{"formula": "single Ru atom on free-standing ML 1H-MoS2 with a pair of nearest-neighbour vacant S columns", "xc": "r2SCAN+rVV10", "remark": "not checked against measurements; assumes that the spin changes freely; leaving the opening costs more", "barrier to pass through the sheet from where it lands [eV]": 1.39}
{"formula": "single Pd atom on Se-deficient freestanding monolayer 1T-HfSe2, with a closest pair of Se atoms removed from the top and bottom surfaces", "xc": "RPBE on r2SCAN+rVV10 geometries", "remark": "not checked against measurements; the empty opening is metastable; leaving the opening costs more", "barrier to pass through the sheet from where it lands [eV]": 1.09}
{"formula": "one titanium atom on a free-standing graphene sheet with a double-vacancy defect", "xc": "r2SCAN+rVV10", "remark": "not checked against measurements; leaving the opening costs more", "barrier to pass through the sheet from where it lands [eV]": 1.25}
{"formula": "h-BN monolayer, free-standing, with a 21.8° tilt grain boundary of 5- and 7-membered rings with like-atom B-B bonds, and one Fe atom", "xc": "r2SCAN+rVV10", "remark": "not checked against measurements; assumes that the spin changes freely", "barrier to pass through the sheet from where it lands (from above) [eV]": 1.83, "barrier to pass through the sheet from where it lands (from below) [eV]": 1.61}
{"formula": "one Bi atom on suspended single-layer 1H-MoS2 with a pair of neighbouring V_S in the upper face", "xc": "r2SCAN+rVV10", "remark": "not checked against measurements", "barrier to pass through the sheet from where it lands (from above) [eV]": 6.79, "barrier to pass through the sheet from where it lands (from below) [eV]": 4.43}
{"formula": "single Cr atom on freestanding pristine hexagonal bilayer SiO2", "xc": "rev-vdW-DF2 on r2SCAN+rVV10 geometries", "remark": "not checked against measurements", "barrier to pass through the sheet from where it lands [eV]": 0.62}
{"formula": "Ag adatom on substrate-free graphene with a nanopore of four missing atoms (one C and its three nearest neighbours)", "xc": "RPBE on r2SCAN+rVV10 geometries", "remark": "not checked against measurements; leaving the opening costs more", "barrier to pass through the sheet from where it lands [eV]": 0.14}
{"formula": "one Ni atom on a free-standing trigonal-prismatic (1H) MoS2 monolayer lacking one S atom in the upper face and the S atom directly beneath it", "xc": "rev-vdW-DF2 on r2SCAN+rVV10 geometries", "remark": "not checked against measurements; the top is a crossing of two electronic states; assumes that the spin changes freely", "barrier to pass through the sheet from where it lands [eV]": 2.19}
{"formula": "one Sr atom on free-standing pristine monolayer 1H-MoTe2", "xc": "HSE06+rVV10 on r2SCAN+rVV10 geometries", "remark": "not checked against measurements; assumes that the spin changes freely", "barrier to pass through the sheet from where it lands [eV]": 2.60}
{"formula": "single Ir atom on freestanding pristine monolayer MoSe2 in the 1H phase", "xc": "HSE06+rVV10 on r2SCAN+rVV10 geometries", "remark": "not checked against measurements", "barrier to pass through the sheet from where it lands [eV]": 0.76, "barrier to pass through the sheet from its deepest site [eV]": 0.82}
{"formula": "isolated yttrium atom on a free-standing hexagonal BN monolayer with a divacancy", "xc": "rev-vdW-DF2 on r2SCAN+rVV10 geometries", "remark": "not checked against measurements; leaving the opening costs more", "barrier to pass through the sheet from where it lands [eV]": 2.24}
{"formula": "lone Al atom on a substrate-free pristine GaS single layer", "xc": "RPBE on r2SCAN+rVV10 geometries", "remark": "not checked against measurements", "barrier to pass through the sheet from where it lands [eV]": 1.63}
{"formula": "h-BN monolayer, free-standing, with a 21.8° tilt grain boundary of 5- and 7-membered rings with like-atom B-B bonds, and one Au atom", "xc": "rev-vdW-DF2 on r2SCAN+rVV10 geometries", "remark": "not checked against measurements; from below, a trap on the path costs more to leave", "barrier to pass through the sheet from where it lands (from above) [eV]": 4.59, "barrier to pass through the sheet from where it lands (from below) [eV]": 3.93}
{"formula": "single In atom on S-deficient freestanding monolayer 1T-HfS2, with a closest pair of S atoms removed from the top and bottom surfaces", "xc": "r2SCAN+rVV10", "remark": "not checked against measurements; assumes that the spin changes freely", "barrier to pass through the sheet from where it lands [eV]": 1.54}
{"formula": "one nickel atom on an unsupported InSe monolayer with one selenium vacancy on the upper side", "xc": "RPBE on r2SCAN+rVV10 geometries", "remark": "not checked against measurements; from below, a trap on the path costs more to leave", "barrier to pass through the sheet from where it lands (from above) [eV]": 0.91, "barrier to pass through the sheet from where it lands (from below) [eV]": 0.52}
{"formula": "individual Bi atom on free-standing graphene with a pore-6 defect (six atoms of one ring removed) and 6 N substitutionals on the rim sites", "xc": "r2SCAN+rVV10", "remark": "not checked against measurements; the atom falls into the opening, which then holds it; leaving the opening costs more", "barrier to pass through the sheet from where it lands [eV]": 0.00}
{"formula": "Nb/1H-WS2 monolayer with one upper-face S monovacancy (one Nb atom, no substrate)", "xc": "r2SCAN+rVV10", "remark": "not checked against measurements; from below, a trap on the path costs more to leave", "barrier to pass through the sheet from where it lands (from above) [eV]": 4.73, "barrier to pass through the sheet from where it lands (from below) [eV]": 1.83}
{"formula": "isolated W atom on free-standing monolayer 1H-MoS2 with one Nb-for-Mo substitution", "xc": "rev-vdW-DF2 on r2SCAN+rVV10 geometries", "remark": "not checked against measurements; the path crosses beside the opening; a trap on the path costs more to leave; assumes that the spin changes freely", "barrier to pass through the sheet from where it lands [eV]": 1.30}
{"formula": "one Nb atom on a free-standing trigonal-prismatic (1H) MoS2 monolayer lacking one S atom in the upper face and the S atom directly beneath it", "xc": "rev-vdW-DF2 on r2SCAN+rVV10 geometries", "remark": "not checked against measurements", "barrier to pass through the sheet from where it lands [eV]": 3.46}
{"formula": "one Cr atom on a perfect, vacancy-free 1T-SnS2 ML sheet (freestanding)", "xc": "HSE06+rVV10 on r2SCAN+rVV10 geometries", "remark": "not checked against measurements; assumes that the spin changes freely", "barrier to pass through the sheet from where it lands [eV]": 2.82}
{"formula": "one Y atom on a perfect, vacancy-free 1T-SnS2 ML sheet (freestanding)", "xc": "HSE06+rVV10 on r2SCAN+rVV10 geometries", "remark": "not checked against measurements; a lower path may be missing; a trap on the path costs more to leave", "barrier to pass through the sheet from where it lands [eV]": 2.05}
{"formula": "one ruthenium atom on an unsupported GaSe monolayer with one selenium vacancy on the upper side", "xc": "rev-vdW-DF2 on r2SCAN+rVV10 geometries", "remark": "not checked against measurements; a trap on the path costs more to leave; from below, a trap on the path costs more to leave; the highest hop lies on one face, not in the crossing; assumes that the spin changes freely; leaving the opening costs more", "barrier to pass through the sheet from where it lands (from above) [eV]": 2.74, "barrier to pass through the sheet from where it lands (from below) [eV]": 0.07}
{"formula": "single In atom on free-standing ML 1H-MoS2 with a pair of nearest-neighbour vacant S columns", "xc": "r2SCAN+rVV10", "remark": "not checked against measurements", "barrier to pass through the sheet from where it lands [eV]": 2.80}
{"formula": "single Rh atom on a free-standing 1H-MoS2 sheet one layer thick, with one S vacancy on its upper face, stretched 4% biaxially", "xc": "rev-vdW-DF2 on r2SCAN+rVV10 geometries", "remark": "not checked against measurements", "barrier to pass through the sheet from where it lands (from above) [eV]": 2.74, "barrier to pass through the sheet from where it lands (from below) [eV]": 1.02}
{"formula": "one Mo atom on free-standing monolayer 1T-TiS2 with one S vacancy in the upper face", "xc": "r2SCAN+rVV10", "remark": "not checked against measurements; a trap on the path costs more to leave; assumes that the spin changes freely", "barrier to pass through the sheet from where it lands (from above) [eV]": 0.56, "barrier to pass through the sheet from where it lands (from below) [eV]": 1.21}
{"formula": "single Re atom on freestanding pristine monolayer MoTe2 in the 1H phase", "xc": "r2SCAN+rVV10", "remark": "not checked against measurements; a trap on the path costs more to leave", "barrier to pass through the sheet from where it lands [eV]": 0.02}
{"formula": "one Zr atom on free-standing 1L 1H-MoS2 with a 21.8°-misoriented 5-7 tilt boundary with S-S bonds", "xc": "RPBE on r2SCAN+rVV10 geometries", "remark": "not checked against measurements; a trap on the path costs more to leave; leaving the opening costs more; this method shows no barrier at that structure", "barrier to pass through the sheet from where it lands [eV]": -0.01}
{"formula": "one Pt atom on free-standing monolayer 1H-MoS2 with Nb in place of one Mo", "xc": "HSE06+rVV10 on r2SCAN+rVV10 geometries", "remark": "not checked against measurements", "barrier to pass through the sheet from where it lands [eV]": 3.57}
{"formula": "Sb single atom on defective free-standing 1H-MoS2 monolayer with one missing Mo atom", "xc": "r2SCAN+rVV10", "remark": "not checked against measurements; a trap on the path costs more to leave; assumes that the spin changes freely; leaving the opening costs more", "barrier to pass through the sheet from where it lands [eV]": 1.41}
{"formula": "Co/1H-WSe2 monolayer with one upper-face Se monovacancy (one Co atom, no substrate)", "xc": "RPBE on r2SCAN+rVV10 geometries", "remark": "not checked against measurements", "barrier to pass through the sheet from where it lands (from above) [eV]": 2.68, "barrier to pass through the sheet from where it lands (from below) [eV]": 0.89}
{"formula": "one Re atom on a perfect, vacancy-free 1T-SnS2 ML sheet (freestanding)", "xc": "rev-vdW-DF2 on r2SCAN+rVV10 geometries", "remark": "not checked against measurements; a trap on the path costs more to leave", "barrier to pass through the sheet from where it lands [eV]": 1.56}
{"formula": "Na single atom on defective free-standing 1H-MoTe2 monolayer with one missing Mo atom", "xc": "HSE06+rVV10 on r2SCAN+rVV10 geometries", "remark": "not checked against measurements; assumes that the spin changes freely", "barrier to pass through the sheet from where it lands [eV]": 1.34}